We ran DFT-PBEsol on BaPdZn$_{2}$In (Imm2, no. 44) (P = 2 GPa) and found that its DOS within ~0.2 eV of E$_{F}$ is 0.542 states/eV per atom. When Pd$_{5}$Ag$_{3}$ (Cmmm, no. 65) (+0.8% strain applied along the [010] axis) is calculated with WC, the DOS within ~0.2 eV of E$_{F}$ is 0.838 states/eV per atom. When Zr$_{3}$CN (R-3, no. 148) is calculated with BLYP, the DOS within ~0.2 eV of E$_{F}$ is 0.770 states/eV per atom. We ran DFT-PBEsol on PtRh$_{2}$ (P-3m1, no. 164) and found that its DOS within ~0.2 eV of E$_{F}$ is 1.556 states/eV per atom, its average v$_{F}$ is 4.096 10⁵ m/s, its direction-averaged ω$_{p}$ is 8.470 eV, its free-carrier plasma energy in the ab plane is 8.795 eV, its c-axis Drude plasma frequency is 7.778 eV and its ρ × λ (directional average) is 3.659 10⁻¹⁶ Ω m². We ran DFT-PBEsol on AlPd2Ga (Cmcm) and found that its DOS within ~0.2 eV of E$_{F}$ is 0.338 states/eV per atom. When Ti2AgNiAl2 (P-6m2) is calculated with DFT (r2SCAN), the DOS within ~0.2 eV of E$_{F}$ is 0.895 states/eV per atom, the direction-averaged ω$_{p}$ is 4.207 eV, the free-carrier plasma energy in the ab plane is 2.477 eV, the c-axis Drude plasma frequency is 6.391 eV, the ρ × λ (directional average) is 9.894 10⁻¹⁶ Ω m² and the ρ$_{0λ}$ within the basal plane is 26.84 10⁻¹⁶ Ω m². We ran DFT (LDA) on RhCu$_{4}$ (I4/mmm, no. 139) and found that its DOS within ~0.2 eV of E$_{F}$ is 0.797 states/eV per atom. When Sn$_{2}$Ge$_{5}$C (Cmm2, no. 35) is calculated with SOGGA, the DOS within ~0.2 eV of E$_{F}$ is 0.150 states/eV per atom.